Simulation summary

Crystal  System  Method  Remark  Result
amorphous SiO₂ surface with an OH density of 4.1 nm⁻²  reaction O-H* + Mo(cht)(CO)3 → O-Mo(CO)3(cht·H)* (Mo(cht)(CO)3 = tricarbonyl(cycloheptatriene)molybdenum) at a full inhibitor layer of trimethoxy(propyl)silane (bound by Si(nPr)(OMe)3 + H* → SiC5H13O2* + CH4O; 2.8 per nm²), less one molecule per cell,, 1.45 nm² supercell  optB88-vdW//r2SCAN+rVV10  not checked against measurements; one patch of a glass that a learned potential made; the slab has a lower form  reaction energy from the separated reactants to the adsorbed products -0.66 eV
reaction iPr-dad* → 2 CH3CH(CH3)NCH* on Ni/Si-terminated NiSi(111)  iPr-dad: 1,4-diisopropyl-1,4-diazabutadiene  optB88-vdW//rev-vdW-DF2  not checked against measurements; the surface itself rearranges  ΔE of reaction with adsorbates at infinite separation -0.09 eV